Calculated properties

We ran HSE06-D3(BJ)//r²SCAN+rVV10 on the reaction MoOF4 → MoOF3* + F* on W native oxide, modeled as a-WO3 with 4.1 OH/nm² (1.46 nm² cell) (remark: r2SCAN+rVV10 missed its lab check on barriers; one patch of a glass that a learned potential made; other bonds change too) and found that its activation barrier (from the adsorbed state) is 0.46 eV and its transition-state energy (relative to the separated reactants) is -0.54 eV.

We ran HSE06-D3(BJ)//r²SCAN+rVV10 on the etch step (*Ge)2(*SiH)SiH + H2O2(g) → (*Ge)2SiH(OH) + *SiH(OH) (H2O2 breaking the Si-Si dimer bond; Ge in place of two of the site's Si neighbours) on (2×1)-reconstructed Si(100) carrying one H on every dimer atom (1.18 nm² cell) (remark: r2SCAN+rVV10 missed its lab check on barriers; a higher saddle may lie on the way; a lower path may exist; its electronic state is in doubt; other bonds change too; the etchant has already bound at the start; the saddle may be that of another motion) and found that its activation barrier (from an intermediate) is 1.96 eV and its transition-state energy (relative to the separated reactants) is 1.07 eV.

We ran ωB97M-V//r²SCAN+rVV10 with a CCSD(T) cluster correction on the etch step (*O)3Si(OH) + HI(g) → (*O)3SiI + H2O(g) (HI replacing OH) on amorphous SiO2 with an OH coverage of 4.1 nm⁻² (at a site where one Si atom starts bonded to O at 1.59, O at 1.61, O at 1.64, O at 1.65 Å, 1.45 nm² cell) (remark: r2SCAN+rVV10 missed its lab check on barriers; a lower path may exist; one patch of a glass that a learned potential made; one site of one small amorphous model; the surface is metastable, as it has a lower form) and found that its activation barrier (from the adsorbed state) is 1.64 eV, its transition-state energy (relative to the separated reactants) is 1.38 eV and its reverse barrier (from the adsorbed products) is 1.21 eV.

When the reaction MoCl5 → MoCl4* + Cl* at a full inhibitor layer of butylamine (bound by BuNH2 → C4H10N* + ½ H2; 5.6 per nm²) on TiN(100) (clean surface) (1.78 nm² cell) is calculated with optB88-vdW//r²SCAN+rVV10 (remark: not checked against measurements; from a constrained structure, not a true saddle; the adsorbed precursor is ionized, so this holds only at about one per cell), the activation barrier (from the adsorbed state) is 0.61 eV.

When the reaction C2H5* + H* → C2H6(g) (recombinative desorption) at two bonded surface atoms (Ga-C2H5 and N-H) on otherwise adsorbate-free GaN(11-20) surface (1.14 nm² cell) is calculated with rev-vdW-DF2//r²SCAN+rVV10 (remark: r2SCAN+rVV10 missed its lab check on barriers), the activation barrier is 2.02 eV and the reverse barrier (from the adsorbed products) is 1.49 eV.

We ran RPBE//r²SCAN+rVV10 on the etch step (*Ge)2(*GeH)Ge(OH) + HF(g) + H2O(g) → (*Ge)2(*GeH)GeF + H2O(g) + H2O(g) (HF replacing OH, with H2O as the proton's relay) on OH/H-terminated Ge(100)-(2×1), one OH and one H per dimer, with the OH groups all on one side of the row (at a site where one Ge atom starts bonded to O at 1.80, Ge at 2.44, Ge at 2.45, Ge at 2.51 Å, 1.28 nm² cell) (remark: r2SCAN+rVV10 missed its lab check on barriers) and found that its activation barrier (from the adsorbed state) is 0.50 eV, its transition-state energy (relative to the separated reactants) is -0.10 eV, its reverse barrier (from the adsorbed products) is 0.44 eV and its overall barrier (largest rise from any state to a later one, desorption included) is 0.50 eV.

When the reaction C3H9OSi* + H2 → C3H10OSi + H* at a full inhibitor layer of (dimethylamino)trimethylsilane (bound by SiMe3(NMe2) + H* → SiC3H9* + C2H7N; 3.9 per nm²) on amorphous Ta2O5 with 4.7 OH/nm² (1.27 nm² cell) is calculated with HSE06-D3(BJ)//r²SCAN+rVV10 (remark: r2SCAN+rVV10 missed its lab check on layers' densities and losses; one patch of a glass that a learned potential made; the slab has a lower form), the activation barrier (from the adsorbed state) is 1.54 eV, the transition-state energy (relative to the separated reactants) is 1.46 eV, the reaction energy (from the separated reactants to the adsorbed products) is 1.39 eV, the reaction energy (from the separated reactants to the separated products) is 2.12 eV, the reaction energy (from the separated reactants to the separated products, with the surface annealed) is 1.55 eV and the desorption energy of the gaseous product is 0.73 eV.

We ran RPBE//r²SCAN+rVV10 on the reaction O-H* + O-BCl2* → (O)2BCl* + HCl (later ligand exchange; following O-H* + BCl3 → O-BCl2* + HCl; the grafted B is bonded to one O of the surface) on hydroxylated α-Al2O3(0001), with 15.3 bridging OH per nm² (1.37 nm² cell) (remark: r2SCAN+rVV10 missed its lab check on barriers) and found that its activation barrier is 0.51 eV, its reverse barrier (from the adsorbed products) is 0.96 eV and its overall barrier (largest rise from any state to a later one, desorption included) is 0.57 eV.